ruthenium tetroxide (C2/c, no. 15), pressure: 6 GPa by r2SCAN+D3(BJ) -> atomic volume 12 Å³/atom
NaZn2Ta3O10 (P4/mmm) by SevenNet-l3i5+D3(BJ) (machine-learned potential) -> atomic volume 14 Å³/atom
ClNiPZn (I-4m2, no. 119), pressure: 6 GPa by PET-OMAD-S (machine-learned potential) -> atomic volume 15 Å³/atom
IrRh (P4/mmm, no. 123) by PET-OMat-S (machine-learned potential) -> atomic volume 14 Å³/atom
CuN2RbSc (P-4m2, no. 115) by MACE-MPA-0 (machine-learned potential) -> atomic volume 19 Å³/atom
Cl6InLiTl2 (P-3m1, no. 164), -1% uniaxial deformation along [0001] by PET-OMat-S (machine-learned potential) -> atomic volume 29 Å³/atom
SnSi7 (Cm) by PBEsol -> atomic volume 22 Å³/atom
Fe6NiPt (P4/mmm, no. 123), -0.75% (110) biaxial strain by MACE-MPA-0 (machine-learned potential) -> atomic volume 12 Å³/atom